Calculated properties

According to PBEsol (partly with r2SCAN force constants) + T-matrix and Boltzmann transport, the point defect Fe_In in GaInO4Zn [R3m] (ordered model, charge +2, 3 unpaired electrons, no free-carrier scattering, 1e20 defects/cm³) (remark: the same calculation in r2SCAN missed its lab check on dopants that give free carriers; the defect's scattering is probably a little low; leaves out scattering by the defect's spin or reorientation; the change in the bonds probably reaches beyond the atoms calculated; the real, disordered material conducts heat much less well) has a 300 K lattice thermal conductivity k⊥c of 19.6 W/mK and a phonon thermal conductivity parallel to the c-axis at room temperature of 15.6 W/mK.

At the r2SCAN+rVV10 level, a Si atom (in ClSi; bonded to Cl, and to 3 Co of the surface) of reacted Si2Cl6 (split into Cl3Si2 (on Co) and 3 × Cl (on Co)) on bare Co(0001) (coverage 1.19 per nm²) (remark: other products may be lower) shows a r(Si-Cl) of 2.04 Å, a min. Si-Co bond length (to surface) of 2.15 Å, a Si-Co bond length to surface (max) of 2.37 Å and a Δz above the uppermost heavy atom of the adsorbate-free surface of 1.7 Å.

According to r2SCAN+rVV10, the reaction Ru(EtCp)2 → C14H17Ru* + H* (by C-H scission; Ru(EtCp)2 = bis(ethylcyclopentadienyl)ruthenium) at a full inhibitor layer of pyrrole (bound by pyrrole → C4H4N* + ½ H2; 4.0 per nm²) on bare (111) face of copper (1.48 nm² cell) (remark: not checked against measurements; a product has no bond to the surface, and might desorb) has a ΔE, separated reactants → adsorbed products of 0.18 eV.

According to transition-state theory on rev-vdW-DF2//r2SCAN+rVV10, the reaction O-SiMe3* + HfCl4 → O-HfCl3* + SiMe3Cl (inhibitor's displacement; following O-H* + SiMe3(NMe2) → O-SiMe3* + HNMe2; the grafted Si is bonded to one O of the surface) on α-cristobalite SiO2(101) with 4.9 single silanols per nm² (1.63 nm² cell) (remark: not checked against measurements) has a log10[k(300 °C)/s⁻¹], starting from the adsorbed state of -5.4 and a log10[k(400 °C)/s⁻¹], starting from the adsorbed state of -2.9.

At the r2SCAN-D4//ωB97X-D3(BJ) level, the gas-phase addition MoO2(acac)2 + HCl → MoO(acac)2(OH)Cl (acac: acetylacetonate) (remark: not checked against measurements; part of the path wasn't followed, so the barrier may be higher) shows an enthalpy of activation at 298 K (singlet pathway, from separated reactants) of 48.2 kJ mol⁻¹.

At the scalar-relativistic CCSD(T) level, the Si–Ni pair (neutral atoms, isolated) (lowest electronic state found, relative to the separate atoms) (remark: not checked against measurements; less sure, as one determinant describes the pair poorly) shows an interaction energy at a separation of 0.8 Å of 150.7 eV.

At the ωB97M-V//ωB97X-D3(BJ) level, the gas-phase dissociative electron attachment e⁻ + ZrCl3(StBu) → ZrCl2(StBu) + Cl⁻ (remark: not checked against measurements) shows a 0 K thermochemical threshold energy of 1.37 eV.

According to HSE06 on r2SCAN geometries, an O atom (bonded to 4 Zn; 3.17 Å from the defect) at an O vacancy (charge 0; the missing O was bonded to 2 In, 1 Ga and 1 Zn; nearest metals Ga at 1.7 Å, In at 2.1 Å, In at 2.4 Å, Zn at 2.7 Å and Zn at 2.9 Å) in a-InGaZnO (In:Ga:Zn = 2:1:3) (remark: such values missed their lab check; a learned potential made the glass; it may ionize in a larger cell) has a nuclear quadrupole coupling constant C_Q of ¹⁷O of 1.57 MHz.

According to r²SCAN, Mn replacing W at the peak of the γ-surface path for a 1/2[11-1] displacement on (112) in W [Im-3m] (remark: not checked against measurements) has an E_seg at the site nearest the fault plane, negative for binding of -0.531 eV.

At the r²SCAN level, AlRu [Pm-3m] (under a constant hydrostatic pressure of 4 GPa, in tension along [111], other stresses relaxed, stress and strain counted from the hydrostatic state) (remark: run without spin, though a magnetic state lies lower at the highest stress; past the first instability in r2SCAN) shows a true axial stress σt under 15% tensile strain of 26.1 GPa, a true axial stress σt under 17.5% tensile strain of 26.6 GPa, a true axial stress σt under 20% tensile strain of 26.5 GPa, a true axial stress σt under 22.5% tensile strain of 26.2 GPa, a true axial stress σt under 25% tensile strain of 26.5 GPa and a true axial stress σt under 27.5% tensile strain of 26.4 GPa.

According to ωB97X-D3(BJ), the gas-phase reaction Ru(tmm)(CO)2 + HOSiH2OSiH2OH → RuH(OSiH2OSiH2OH)(tmm)(CO)2 (second reactant: a molecular model of a pair of neighbouring silanols; surface modeled: silica; tmm: trimethylenemethane) (remark: the new group bends back onto the metal, which a surface may not allow; a species has a lower, rearranged form; a species is a high-lying triplet, not what would really form) has a Hirshfeld charge on Ru in the product of 0.37 e.

At the a collision-limit estimate on r2SCAN-D4//PBE0-D3(BJ) level, the gas-phase reaction AsMe2Et → AsMe2 + Et (remark: not checked against measurements) shows a common logarithm of an upper bound on the high-pressure-limit rate constant in s⁻¹ at 200 °C of -6.4, a common logarithm of an upper bound on the high-pressure-limit rate constant in s⁻¹ at 300 °C of -1.9 and a common logarithm of an upper bound on the high-pressure-limit rate constant in s⁻¹ at 400 °C of 1.3.

At the r2SCAN ΔSCF on HSE06 geometries level, an O atom (bonded to 2 Zr at 1.97 to 2.13 Å and 1 Hf at 2.11 Å; 5.7 Å into the amorphous Hf0.5Zr0.5O2 from the interface) in a stack of a-Hf0.5Zr0.5O2-coated a-SiO2 (remark: atoms' shifts narrowly missed their lab check; one small model of the interface) shows a ΔBE(O 1s) vs. the amorphous Hf0.5Zr0.5O2 interior mean of 0.36 eV.

According to HISS, a H_i-Li_Ga pair in GaN (net spin 1 μB at charge 0 and 0 μB at charge -1) (remark: such values missed their lab check) has a vertical emission energy for recombination of a conduction band electron with the defect in charge state 0 of 2.26 eV, a vertical optical transition energy for electron ionization at q = -1 of 3.86 eV, an Eem^vert (h⁺ capture, initial q = -1) of 0.20 eV and an E_abs for hole photoemission to the valence band from q = 0 (vertical) of 1.80 eV.

According to r2SCAN + T-matrix, the point defect Co_Si in 3C-CSi (charge +1) (remark: not checked against measurements; the defect's scattering is probably a little low; a weak resonance can come from the cell's size) has a frequency of resonant phonon scattering of 6.6 THz.

According to PBE0-D3(BJ)//ωB97X-D3(BJ), the gas-phase dissociative ionization e⁻ + AsF5 → AsF4⁺ + F + 2 e⁻ (remark: not checked against measurements) has a 0 K thermochemical threshold energy of 13.64 eV.

At the GGA-PBEsol level, the Σ61 (650)[001] symmetric tilt grain boundary in diamond-cubic Si (remark: not checked against measurements; may depend on the cell's size) shows a W_sep of 2.69 J m-2.

At the ωB97M-V without VV10//ωB97X-D3(BJ) level, gaseous WI (name: tungsten monoiodide) shows a dipole moment of 3.42 D.

At the r2SCAN-D4//ωB97X-D3(BJ) level, the gas-phase reaction SiCl(CH3)3 + Si(OOH)(OSiH3)3 → Si(CH3)3(OOSi(OSiH3)3) + HCl (second reactant: a molecular model of a hydroperoxide; surface modeled: silica) (remark: not checked against measurements) shows an enthalpy of activation at 298 K (singlet pathway, from separated reactants) of 93.7 kJ mol⁻¹.

According to HISS, a C vacancy near the interface of SiO2 on 4H-SiC(11-20) (5.3 Å into the 4H-SiC from interface 2, at a site bonded to 4 Si) (remark: one site in one model; shallow levels aren't counted) has a stable charge state q at EF = EV (4H-SiC) of 2 e and a stable defect charge in the n-type limit (EF = E_CBM) of 4H-SiC of -2 e.

At the ωB97X-D3(BJ) level, the gas-phase silylation reaction Al(CH3)2Cl + Si2H6 → Al(SiH3)(CH3)Cl + SiH3CH3 shows an Al-Si bond length in the first product (bond formed by the reaction) of 2.43 Å, a Mayer bond order of the new Al-Si bond in the first product of 0.93, a Hirshfeld charge of Al in the first product of 0.48 e, a d(Si–C) of the new bond in the second product of 1.87 Å, a second-product Mayer bond order for the newly created Si–C bond of 1.10 and a q(Si) (Hirshfeld, second product) of 0.31 e.

According to ωB97M-V/SMD//B3LYP-D4 with no outer waters, the aqueous [Zn(C2H8N2)(OH)(H2O)2]⁺ ion (distorted trigonal bipyramidal, singlet, ligand bound by 2 amine N; ligand, in any protonation state: ethylenediamine) has a highest occupied orbital eigenvalue εH of -10.001 eV, a LUMO energy (may be a diffuse state) of 0.605 eV, an implicit solvation energy of -322.3 kJ mol⁻¹ and a magnitude of the dipole moment with the center of mass as origin of 7.43 D.

According to r2SCAN+rVV10 on rev-vdW-DF2 geometries, an ordered monolayer of the carboxylic acid C5H10O2 (R-COOH → RCOO* + ½ H2, R = butyl) on Mo(110) (clean surface) (4.09 molecules per nm², 2 per cell) (remark: not checked against measurements) has a substrate workfunction (WF) before SAM deposition of 4.77 eV.

According to r2SCAN + T-matrix and Boltzmann transport, W on Si's site in zinc-blende GeSi [F-43m] (ordered model, neutral, 2 unpaired electrons, 1e20 defects/cm³) (remark: this method missed its lab check; leaves out scattering by the defect's spin or reorientation; the real, disordered material conducts heat much less well) has a mode-averaged phonon-defect scattering rate at 0.5 THz with only the interatomic force constants (IFCs) perturbed of 0.014 ns⁻¹, a mode-averaged phonon-defect scattering rate at 1 THz with only the interatomic force constants (IFCs) perturbed of 0.25 ns⁻¹, a mode-averaged phonon-defect scattering rate at 1.5 THz with only the interatomic force constants (IFCs) perturbed of 1.5 ns⁻¹, a mode-averaged phonon-defect scattering rate at 2 THz with only the interatomic force constants (IFCs) perturbed of 7.1 ns⁻¹, a mode-averaged phonon-defect scattering rate at 3 THz with only the interatomic force constants (IFCs) perturbed of 80 ns⁻¹ and a mode-averaged phonon-defect scattering rate at 4 THz with only the interatomic force constants (IFCs) perturbed of 53 ns⁻¹.

At the r²SCAN level, wurtzite-type AlN with gadolinium substituted on 16.7% of the cation sites ((0001) film at +3% biaxial strain, one quasi-random Al40Gd8N48 cell) (remark: the same calculation in r2SCAN+rVV10 missed its lab check) shows a kt^2 of 13.8 %.

At the PBEsol (partly with r2SCAN force constants) + T-matrix and Boltzmann transport level, Be on Si's site in β-Si3N4 [P63/m] (charge -2, no free-carrier scattering, 1e20 defects/cm³) (remark: the same calculation in r2SCAN missed its lab check on dopants that give free carriers; the defect's scattering is probably a little low; the change in the bonds probably reaches beyond the atoms calculated; this method makes the pure crystal's conductivity far too high) shows a 300 K lattice thermal conductivity k⊥c of 94.3 W/mK and a phonon thermal conductivity parallel to the c-axis at room temperature of 202 W/mK.

According to r2SCAN+rVV10, wurtzite MgO with 6 Be for Mg in 16 formula units (lowest arrangement found, stress-free, space group P1) (remark: not checked against measurements; the wurtzite cell's phonons weren't tested) has an average Mg–ligand bond length of 1.998 Å, an effective number of nearest neighbors around Mg of 4.3, an average Be–ligand bond length of 1.660 Å and an effective number of nearest neighbors around Be of 3.9.

At the CCSD(T)//ωB97X-D3(BJ) level, the gas-phase electron-impact dissociative ionization MgI2 + e⁻ → I⁺ + MgI + 2e⁻ (remark: not checked against measurements) shows a 0 K thermochemical threshold energy of 13.61 eV.

According to ωB97M-V/SMD//B3LYP-D4 with 12 explicit outer waters and a learned potential's vibrations, the aqueous conversion of [Cu(C6H4NO2)(H2O)4]⁺ (octahedral, doublet, ligand bound by 1 carboxyl O and 1 ring N) to [Cu(C6H4NO2)(H2O)3]⁺ (square pyramidal, doublet, ligand bound by 1 carboxyl O and 1 ring N) (balanced by liquid water; ligand, in any protonation state: picolinate) (remark: not checked against measurements; unsure by about 10 kJ/mol) has a standard free energy change ΔG° at 25 °C of 2.0 kJ mol⁻¹.

At the scalar-relativistic r2SCAN level, an isolated pair of neutral Ag and I atoms (lowest electronic state found, relative to the separate atoms) (remark: not checked against measurements) shows an interaction energy at a separation of 1.4 Å of 45.83 eV, an interaction energy at a separation of 1.5 Å of 28.99 eV, an interaction energy at a separation of 1.6 Å of 17.97 eV, an interaction energy at a separation of 1.8 Å of 5.831 eV, an interaction energy at a separation of 2 Å of 0.474 eV and an interaction energy at a separation of 2.2 Å of -1.779 eV.

At the RPBE//PBE0-D3(BJ) level, the gas-phase reaction CH3C(O)CHO → CH3CO + HCO (remark: not checked against measurements) shows a reaction enthalpy at 298 K of 257.2 kJ mol⁻¹.

According to a collision-limit estimate on ωB97M-V//PBE0-D3(BJ), the gas-phase reaction Hf(CF3)(OMe)3 → Hf(OMe)3 + CF3 (remark: not checked against measurements) has a common logarithm of an upper bound on the high-pressure-limit rate constant in s⁻¹ at 200 °C of -16.9, a common logarithm of an upper bound on the high-pressure-limit rate constant in s⁻¹ at 300 °C of -10.3 and a common logarithm of an upper bound on the high-pressure-limit rate constant in s⁻¹ at 400 °C of -5.6.